| Compound | Space group | Case | Functional | Remark | Work function [eV] |
|---|---|---|---|---|---|
| Au2GaSb | I-42d, #122 | (110) surface, 8.0 Å thick film | r2SCAN | doubtful: the cells may differ in a second way, such as a distortion that only some of them made, so their differences needn't come from the stated change | 4.77 |
| HfRuSi | Pnma, #62 | (100) surface, 15.9 Å thick film | r2SCAN+D3(BJ)-ATM | - | 4.75 |
| Sc6Ru5Ge | Immm | (001) surface, 6.7 Å film | PBEsol | - | 4.19 |
| Ni3Cu | R-3m | (11-20) surface, 6.2 Å film | r2SCAN | - | 4.48 |
| Ir3Rh2 | I4/mmm, #139 | (110) surface, 7.6 Å thick film | HSE12s | - | 5.63 |
| In3NiRh2Y3 | P-62m, #189 | (10-10) surface, 19.3 Å thick film | r2SCAN | - | 3.29 |
| Al2BaSi2 | I4/mmm, #139 | (101) surface, 16.0 Å thick film | PBEsol | - | 4.17 |
| TiPt8 | I4/mmm | (100) surface, 16.6 Å film | r2SCAN+SOC | - | 5.22 |
| BiPd4Pt4 | I4/mmm, #139 | (100) surface, 12.7 Å thick film | rev-vdW-DF2 | - | 4.96 |
| Pt5Al | P4/mmm | (110) surface, 9.8 Å film | LDA | - | 5.64 |
| GaIn2Mg | I-4m2, #119 | (110) surface, 6.6 Å thick film | r2SCAN | - | 4.09 |
| HfSi | - | (001) thin film, ~8 Å thick | LDA | - | 4.26 |
| Sc2TaNbGe2 | P-4m2 | (001) surface, 14.7 Å film | vdW-DF-C09 | - | 2.25 |
| MoNbW4 | P3m1, #156 | (11-20) surface, 9.0 Å thick film | HSE06 | - | 4.74 |
| OTi6 | Cmmm, #65 | (100) surface, 8.8 Å thick film | r2SCAN | - | 4.25 |
| AsCuSe | Pnma, #62 | (100) surface, 5.8 Å thick film | vdW-DF2 | - | 4.75 |
| Ba2In | Pnma, #62 | (100) surface, 7.8 Å thick film | vdW-DF-cx | - | 0.87 |
| Ge4Ir2Ni | - | (001) thin film, ~11 Å thick, indexed on the ordered crystal's axes, outermost Ir replaced by Pt | r2SCAN | - | 4.84 |
| CuPtSc | I4mm, #107 | (110) surface, 9.5 Å thick film | r2SCAN | - | 3.88 |
| Ag6Al | R-3, #148 | (0001) surface, 7.0 Å thick film | LDA | - | 4.86 |
| Au3Sn3Sr | Pmmn, #59 | (010) surface, 11.2 Å thick film | r2SCAN | - | 4.00 |
| GaMg2PtSr | I4mm, #107 | (100) surface, 8.7 Å thick film | HISS+SOC | - | 3.37 |
| ScZr4N5 | I4/m | (110) surface, 10.1 Å film | r2SCAN+SOC | - | 2.31 |
| GeLa3N | P4/mbm, #127 | (100) surface, 10.5 Å thick film | rev-vdW-DF2 | - | 2.46 |
| Cl2O2Os | I4/mmm, #139 | two-dimensional (2D) nanosheet, 2 monolayers | HISS | doubtful: this k-mesh is coarse for a metal | 7.49 |
| L12 TaRh3 | Pm-3m | (111) surface, 11.1 Å film | PBEsol | - | 5.07 |
| Ir2Pt | Cmcm, #63 | (001) surface, 9.6 Å thick film | HLE17 | - | 6.22 |
| BaIrNiSi2 | I-4m2, #119 | (100) surface, 4.0 Å thick film | PBEsol | - | 4.35 |
| IrPd2Zn5 | I4/mmm, #139 | (100) surface, 7.8 Å thick film | r2SCAN | - | 4.47 |
| YGeS | I4/mmm | (100) surface, 3.7 Å film | r2SCAN | - | 4.51 |
| Ca5LaN4 | C2/m, #12 | (010) surface, 7.2 Å thick film | WC | - | 0.72 |
| AlCaGaIr | R3m, #160 | (11-20) surface, 8.5 Å thick film | r2SCAN+SOC | - | 4.06 |